Simulation summary

[r²SCAN] Li2BaPt3 (P6/mmm): G = 42 GPa, Young's modulus E = 109 GPa